DFT results

Within HSE06 ΔSCF on r²SCAN geometries, Cl on O's site next to Na on Cu's site in Cu2O in Pn-3m (charge +1, atom: Na with 3 O at 2.14 to 2.32 Å, 1 Cl at 2.51 Å and 2 Cu at 2.61 to 2.67 Å, part of the defect) (remark: such values missed their lab check, which had only other elements) is found to have a Na 1s BE shift referenced to the sodium-on-copper defect with charge 0 of 0.57 eV.